Calculated properties

[CCSD(T)//ωB97X-D3(BJ)] gas-phase dissociative electron attachment e⁻ + AlH2(nPr) → AlH2⁻ + nPr (remark: not checked against measurements): thermodynamic threshold energy at 0 K = 2.17 eV
[DD-PBE0 on HSE06 geometries] α-quartz silica (space group P3221, No. 154), Al–F defect pair (Al(Si)–F(O)), charge +1, spin 1/2, about C1 symmetry, nucleus: O with 2 Si at 1.60 to 1.63 Å, 2.53 Å from the atom with the most spin (remark: HSE06, which gave the structure, may spread the hole too far): a_iso(¹⁷O) = -13.2 MHz, ¹⁷O dipolar hyperfine coupling T (A∥ = a_iso + 2T) = -11.6 MHz, ¹⁷O NQCC = -5.15 MHz, net spin within the atom's Voronoi cell = 0.061 electrons
[r²SCAN+rVV10] tricarbonyl(2,3-dimethylbutadiene)ruthenium adsorbed on Si0.5Ge0.5(100)-(2×1), with one H on each dimer atom, not dissociated, surface concentration 0.82E14 cm-2 (remark: one random arrangement of the alloy): closest nonbonded contact between adsorbate Ru and surface H = 3.15 Å
[r2SCAN meta-GGA] hafnia (space group Pca21, No. 29), interstitial Pd (Pd(i)), minimum-energy geometry along the jump path (remark: not checked against measurements): relaxation volume in charge state 0 = 15.5 Å^3
[r²SCAN-D4//ωB97X-D3(BJ)] gas-phase dissociation TeHMe → TeMe + H (remark: not checked against measurements): energy required to break the bond at T = 0 K = 2.64 eV
[detailed balance with unit sticking on r²SCAN+rVV10//rev-vdW-DF2] atomic F adsorbed on Si-terminated NiSi2(111) (remark: the same calculation in rev-vdW-DF2 missed its lab check on binding energies): log10(kd/s⁻¹) for desorption at 200 °C = -41.9, log10(kd/s⁻¹) for desorption at 300 °C = -32.0, log10(kd/s⁻¹) for desorption at 400 °C = -25.1
[scalar-relativistic ωB97M-V] single gas-phase pair of neutral As and Bi atoms, lowest electronic state found, relative to the separated-atom limit (remark: not checked against measurements): V(r = 0.8 Å) = 620.3 eV, V(r = 0.9 Å) = 381.3 eV, V(r = 1 Å) = 237.3 eV
[ωB97M-V//r²SCAN+rVV10] H-covered Ge(111), reaction Si2H6(g) + H* → Si2H5* + H2(g) (exchange with a surface group; the molecule's Si atom gives one of its own H atoms to the leaving group, and takes the surface's) at a surface Ge atom, 1.25 nm² surface cell (remark: not checked against measurements): activation energy from the adsorbed state = 2.22 eV, ETS relative to separated reactants = 1.95 eV, reverse activation energy from the adsorbed products = 2.40 eV, max(Ej − Ei) over all states i and later states j of the reaction path, including the desorbed state = 2.22 eV
[r²SCAN+rVV10] La,Ta-codoped polar orthorhombic Hf0.5Zr0.5O2 (Pca2₁) with 6.25% La and 6.25% Ta on the cation sites, unstressed, one Hf14Zr14La2Ta2O64 SQS, uniform polarization inversion, polar → tetragonal → reversed polar: saddle-point volume per cation site = 34.22 Å^3, calculated energy band gap (at the transition state) = 4.29 eV
[r²SCAN+rVV10] bare Al(111), C atom (in C2H5; bonded to 3 H and C) of reacted ZnEt2 (split into C2H5Zn (on Al) and C2H5 (on Al)), coverage 0.91 per nm² (remark: other products may be lower): bond length d(C-H) = 1.09 Å, carbon–carbon bond length = 1.53 Å, height above the topmost non-hydrogen atom of the adsorbate-free surface = 3.4 Å
[PBE0-D3(BJ)/SMD//B3LYP-D4] the aqueous cleavage of the Si-O bond of Si(NHSiH3)2(OH)-OSiH3 (a cluster model of silicon oxynitride) by OH⁻, 3 further explicit waters, etchant at 1 mol/L, associative path (remark: this method missed its lab check): largest free energy barrier at 25 °C measured from the reactants or any preceding minimum = 44.6 kJ/mol, log10 of the reaction rate per bond in 1/s from the Eyring equation at 25 °C with 1 M etchant = 5.0
[ωB97X-D3(BJ)] gaseous TaF4(OtBu)⁻, doublet, anion of: (tert-butoxo)tetrafluorotantalum: distance from the Ta centre to the nearest ligand F atom = 1.933 Å, longest Ta(center)–F(ligand) distance = 1.980 Å, Ta-O internuclear distance = 1.950 Å, narrowest F–Ta–F angle = 85 deg, maximum bond angle θ(F-Ta-F) = 158 deg, minimum F-Ta-O angle = 86 deg
[r²SCAN with half a core hole] amorphous indium gallium zinc oxide with an atomic ratio of In:Ga:Zn = 10:1:1, O atom (of a hydroxyl; neighbours In at 2.24 Å (which has 5 O), In at 2.29 Å (6 O), In at 2.34 Å (6 O); H at 0.974 Å; 0.97 Å from the defect) at interstitial H (charge +1; as a hydroxyl; nearest metals In at 2.6 Å, In at 2.7 Å, In at 2.8 Å, Ga at 3.0 Å and In at 3.2 Å) (remark: such values missed their lab check; a learned potential made the glass): O K-edge XAS onset shift vs. the same atom in the defect-free structure = 2.59 eV, centre-of-gravity shift of the O K-edge absorption spectrum with respect to the same atom in the defect-free cell = 1.42 eV
[LC-ωPBE-D3(BJ)/SMD//B3LYP-D4 with no outer waters] the aqueous conversion of [Co(C2H4O7P2)(H2O)4]²⁻ (octahedral, quartet, ligand bound by 2 phosphoryl O, protonated at alcohol O) to [Co(C2H4O7P2)(H2O)3]²⁻ (trigonal bipyramidal, quartet, ligand bound by 2 phosphoryl O, protonated at alcohol O), balanced by liquid water; ligand, in any protonation state: 1-hydroxyethane-1,1-diphosphonate (remark: not checked against measurements): ΔG⦵ at 25 °C = 7.1 kJ/mol
[r²SCAN+rVV10] 4-atom cobalt nucleus on the clean RuO2(110) surface, minimum-energy configuration found, non-reacted with the surface (remark: this method missed its lab check; rests on an intact structure that is metastable against reacting with the surface; the slab's magnetism may be an artefact): detachment energy of one atom to an isolated adatom = 0.94 eV, splitting energy into 2-atom + 2-atom adsorbed clusters = 1.32 eV
[RPBE//rev-vdW-DF2] reaction Ru(CH3CH)Cp(CO)2* → RuCp(CO)2* + CH3CH* on Ru(10-15): barrier height from the adsorbed reactant to the transition state = 0.02 eV
[HISS] O_i near the a-HfO2/a-InGaZnO4 interface, d = 3.9 Å from interface 1 into a-HfO2, first shell: 3 Hf / 1 O (charge +2), 3 Hf (charge -2) (remark: one site in one model; a metastable level in HSE06; not converged with the cell's size; the same calculation in HSE06 missed its lab check): Fermi level above the amorphous InGaZnO4 VBM at which charge states +1 and 0 have equal formation energy = 2.42 eV
[optB88-vdW//rev-vdW-DF2] the reaction CNH2* → NH2* + C* on Rh(111) (remark: the same calculation in rev-vdW-DF2 missed its lab check): barrier height from the adsorbed reactant to the transition state = 1.80 eV
[a mean-field microkinetic model on RPBE//rev-vdW-DF2 (worse than guessing on published processes)] thermal atomic layer deposition of WSi2 from WO2Cl2 followed by SiH2I2 on the Si-terminated (112) surface of tetragonal WSi2, doses: 10 Pa for 2 s then 100 Pa for 10 s, with 5 s purges (remark: this model missed its lab check; some by-products' volatility is assumed; saturation is unsure, as dense layers rebuild the surface; no growth of WSi2, with solid SiO2 favoured; that may be false, as this functional puts deposition too far uphill): net GPC (Si, 200 °C) = 0.00 atoms/nm², net GPC (W, 200 °C) = 0.00 atoms/nm²
[RPBE on r²SCAN geometries] titanium (space group P63/mmc, No. 194), intrinsic I1 fault on the (0001) plane, 2% biaxial compressive strain in the plane (remark: not checked against measurements): fault energy per unit area = 156 mJ/m²
[r²SCAN+rVV10] pseudomorphic Ag film on Pt(110), film thickness 1 ML (remark: the slab's magnetism may be an artefact): work function (WF) = 4.41 eV, nearest-neighbor distance from the first layer to substrate Pt = 2.81 Å, q_Bader per atom (first layer) = 0.18 e, absolute Hirshfeld spin moment per atom of the top layer = 0.00 μ_B, top-layer εd relative to EF = -3.79 eV
[transition-state theory on PBE0-D3(BJ)] the gas-phase reaction SiMe2Cl2 + HF → SiMe2FCl + HCl (remark: not checked against measurements; the barrier from the reactants' complex may be much higher): log10 k_eff (s⁻¹) per molecule at 100 Pa co-reactant pressure and 200 °C = -9.1, log10 k_eff (s⁻¹) per molecule at 100 Pa co-reactant pressure and 300 °C = -7.1, log10 k_eff (s⁻¹) per molecule at 100 Pa co-reactant pressure and 400 °C = -5.6
[binary-encounter-Bethe (BEB) theory on Hartree-Fock orbitals with an ωB97M-V threshold] gaseous PtMe2(cod), name: (1,5-cyclooctadiene)dimethylplatinum (remark: not checked against measurements; Hartree-Fock's electronic state may differ from DFT's): total electron ionization cross section at 50 eV = 29.3 Å², total electron ionization cross section at 70 eV = 31.1 Å², total electron ionization cross section at 100 eV = 30.3 Å², total electron ionization cross section at 200 eV = 24.1 Å², total electron ionization cross section at 500 eV = 14.2 Å², total electron ionization cross section at 1000 eV = 8.62 Å²
[r2SCAN meta-GGA] Zn/Hf co-substituted wurtzite Al0.67Sc0.33N with cation-site fractions of 2.08% Zn and 2.08% Hf, σ = 0, single SQS configuration, Al30Sc16HfZnN48 (remark: not checked against measurements): lattice parameter a = 3.279 Å, c-axis lattice constant = 5.016 Å
[ωB97X-D3(BJ)] gaseous ZrCpH2, name: (cyclopentadienyl)dihydridozirconium: Zr partial atomic charge (Hirshfeld) = 0.45 e, Hirshfeld charge of the cyclopentadienyl ligand = 0.00 e, Hirshfeld charge of each terminal hydrogen attached directly to the central zirconium = -0.22 e, Zr Hirshfeld spin population = 0.88, sum of Hirshfeld atomic spin populations over the Cp ligand = 0.11, Hirshfeld spin population per terminal H on the central Zr = 0
[r²SCAN with semicore states] a-InGaZnO4 (cooling rate 270 K/ps), Zn atom (bonded to 4 O at 1.89 to 2.12 Å), defect-free, melt-quenched sample 4 (remark: such values missed their lab check; a learned potential made the glass): ⁶⁷Zn quadrupole coupling C_Q (eQV_zz/h) = 27.6 MHz
[r²SCAN+rVV10] Li/Ta co-substituted wurtzite AlN with cation-site fractions of 8.33% Li and 8.33% Ta, σ = 0, single SQS configuration, Al40Li4Ta4N48: mean in-plane Born effective charge of N (plane normal to c) = -2.56 e, average Born effective charge of N along the c axis = -2.81 e
[r²SCAN+rVV10] GeSe2 in non-crystalline form, reaction Se-Se + HF → Se-F + H-Se of one molecule with one Se-Se bond, at one 2.36 Å bond picked as typical, with the attacked Se bonded to 1 Se and 1 Ge, and the leaving Se to 1 Ge and 1 Se at an angle of 98° to the bond, at the transition state (remark: a learned potential made the glass; the attacked bond doesn't fully break; a higher saddle may lie on the way): imaginary normal-mode frequency with the remainder of the glass matrix immobilized = 52 cm⁻¹, Se(attacked)–Se(leaving) distance = 2.50 Å, r(Se_attacked–F_molecule) = 2.01 Å, separation between the incoming molecule's F and the transferred H = 4.36 Å, distance d(Se–H) between the leaving and transferred atoms = 1.50 Å
[r²SCAN+rVV10] antipolar orthorhombic (Pbca) ZrO2 with Pb on 6.25% of the cation sites and compensating vacancies on 3.12% of the O sites, stress-free, one quasi-random Zr30Pb2O62 cell: ECN of Pb = 5.5, average length of bonds to Pb = 2.431 Å, ECN of Zr = 6.6, average length of bonds to Zr = 2.143 Å, ECN of O = 3.3, average length of bonds to O = 2.146 Å
[RPBE//PBE0-D3(BJ)] gas-phase reaction SiH3CH3 → CH4 + SiH2 (remark: the same calculation in ωB97M-V missed its lab check on main-group barriers): enthalpy barrier at 298 K for one step = 265.2 kJ/mol
[ωB97M-V//ωB97X-D3(BJ)] gas-phase dissociation Si(NEtMe)(OMe)3⁺ → Si(NEtMe)(OMe)2 + OCH3⁺ (rearranged) (remark: not checked against measurements): ΔE of dissociation at 0 K = 4.86 eV
[RPBE + Boltzmann transport] C14 ScOs2 (remark: the same calculation in r2SCAN missed its lab check; the mean free path is too short for Boltzmann transport to be reliable): electrical resistivity due to phonon scattering at 373 K, current along a = 134 micro-ohm cm, phonon-limited electrical resistivity along c at 373 K = 46.3 micro-ohm cm, direction-averaged phonon-limited resistivity at 373 K = 82.0 micro-ohm cm